First-principles data

## cotunnite-type CaH2 in #62, Ag atom occupying a Ca lattice site, defect formation energy minimized over growth conditions
r2SCAN with HSE06 band edges results
remark: further charges may be stable
formation energy with Fermi level in mid gap: 3.39 eV

## DyPS4 in #142, As atom occupying a S lattice site, Wyckoff position 32g (0.09, 0.11, 0.0), chemical potential limit giving the lowest defect formation energy
r2SCAN with HSE06 band edges results
remark: further charges may be stable
formation energy with Fermi level in mid gap: 1.82 eV